DFT results

[PBEsol] Ge1 Pd6 Si2 in No. 189, biaxial ε_∥ = +3%, (0001) plane (remark: doubtful): energy relative to the unstrained cell = 7.361 meV/atom
[PW91] SnSeTe, sheet, +3.6% biaxial strain in its plane (remark: doubtful): energy relative to the unstrained cell = 19.11 meV/atom
[GFN1-xTB (tight binding)] Al1 Ga5 N6 in No. 146, -2.4% equibiaxial strain in (0001), other strain components zero: energy relative to the unstrained cell = 11.69 meV/atom, mean in-plane stress, positive in tension = -6.417 GPa
[PBE] SnGeSeTe in R3m, -1% biaxial strain in the (11-20) plane: energy relative to the unstrained cell = 1.410 meV/atom, mean in-plane stress, positive in tension = -0.736 GPa
[SevenNet-l3i5 (machine-learned potential)] LiNbO3-type InFeO3, biaxial ε_∥ = -1%, (11-20) plane (remark: not the ground state): energy relative to the unstrained cell = 1.747 meV/atom, mean in-plane stress, positive in tension = -2.400 GPa
[EAM (force field)] AgCuAl2 in P-6m2, +3% biaxial strain in the (10-10) plane, other dimensions held: energy relative to the unstrained cell = 17.96 meV/atom, mean in-plane stress, positive in tension = 5.691 GPa
[PET-OMat-S (machine-learned potential)] As1 P5 Ta6 in No. 189, [0001] axis strained uniaxially by +3%: energy relative to the unstrained cell = 10.88 meV/atom, uniaxial stress, positive in tension = 7.503 GPa
[CHGNet 0.3.0 (machine-learned potential)] Cl6 Cs1 Ge1 Na1 in No. 216, biaxial ε_∥ = +0.8%, (110) plane: energy relative to the unstrained cell = -0.833 meV/atom, mean in-plane stress, positive in tension = 0.097 GPa
[PBE] Pb4SeS3 in Pm-3m, +2.4% biaxial strain in the (001) plane, other dimensions held: energy relative to the unstrained cell = 12.65 meV/atom, mean in-plane stress, positive in tension = 2.847 GPa
[PET-OMat-S (machine-learned potential)] In1 S4 Sn1 Ta2 in No. 187, +1.5% strain along the [0001] axis, no transverse cell relaxation: energy relative to the unstrained cell = 1.790 meV/atom, uniaxial stress, positive in tension = 1.690 GPa
[PBE] Al1 In2 O6 Sc1 in No. 146, [0001] axis strained uniaxially by -1.5%: energy relative to the unstrained cell = 1.577 meV/atom, uniaxial stress, positive in tension = -2.888 GPa
[PBEsol] As1 Ga3 Sb2 in No. 44, shear strain of +3.6% between the [010] and [001] directions: energy relative to the unstrained cell = 4.556 meV/atom, shear stress = 1.524 GPa
[PET-OMat-S (machine-learned potential)] S2 Se1 Te3 Zn6 in No. 157, biaxial ε_∥ = -1.6%, (0001) plane: energy relative to the unstrained cell = 4.498 meV/atom, mean in-plane stress, positive in tension = -1.813 GPa
[PET-MAD-S 1.6 (machine-learned potential)] double perovskite LiSr2ReO6 in No. 225, [111] axis strained uniaxially by +2%: energy relative to the unstrained cell = 2.642 meV/atom, uniaxial stress, positive in tension = 3.523 GPa
[SevenNet-l3i5 (machine-learned potential)] Ru2 Ta1 Ti1 in No. 123, [001] axis strained uniaxially by -0.5%: energy relative to the unstrained cell = 0.105 meV/atom, uniaxial stress, positive in tension = -0.462 GPa
[SevenNet-0 (machine-learned potential)] Pd2GeSi in Pmc21, +2.25% shear strain between [001] and [010]: energy relative to the unstrained cell = 0.949 meV/atom, shear stress = 0.858 GPa